When C interstitial at the 90° Shockley partial dislocation in cubic germanium [Fd3̄m] (Burgers vector 1/6⟨112⟩, line along ⟨110⟩, glide plane (111), core structure: glide set, with the double-period reconstruction, one defect per 16.1 Å of line) is calculated with HSE06 on r²SCAN geometries (remark: the same calculation in r2SCAN missed its lab check in Si; the core shifts or is rebuilt, so it depends on the defects' spacing; an electronic state is unsure), the E_b to the dislocation (q = 0, E_b > 0 attractive) is 2.01 eV. We ran dielectric-dependent r²SCAN hybrid on r²SCAN geometries on arsenic on the silicon sublattice at the Si-core 90° Shockley partial dislocation in cubic silicon carbide [F4̄3m] (Burgers vector 1/6⟨112⟩, line along ⟨110⟩, glide plane (111), core structure: glide set, with the double-period reconstruction, one defect per 12.3 Å of line) (remark: the same calculation in r2SCAN missed its lab check in Si) and found that its E_b to the dislocation (q = +1, E_b > 0 attractive) is 0.91 eV. When interstitial C at the threading screw (c-type) dislocation in AlN [P63mc] (Burgers vector [0001], line along [0001], lowest core structure found, one defect per 10.0 Å of line) is calculated with DFT (r2SCAN) (remark: this method missed its lab check in Si; the core shifts or is rebuilt, so it depends on the defects' spacing), the binding energy to the dislocation (positive = attractive) at a Fermi level 1.18 eV above the VBM is 6.04 eV and the binding energy to the dislocation (positive = attractive) at a Fermi level 3.33 eV above the VBM is 6.36 eV. We ran dielectric-dependent r²SCAN hybrid on r²SCAN geometries on oxygen on the phosphorus sublattice at the P-core 30° Shockley partial dislocation in cubic gallium phosphide [F4̄3m] (Burgers vector 1/6⟨112⟩, line along ⟨110⟩, glide plane (111), core structure: glide set, with its core atoms paired along the line, one defect per 15.4 Å of line) (remark: the same calculation in r2SCAN missed its lab check in Si; includes the potential of a charged line, which depends on the cell) and found that its defect–dislocation binding energy at midgap E_F, q = -1 at the core and q = +1 in the bulk, positive for attraction is 2.15 eV.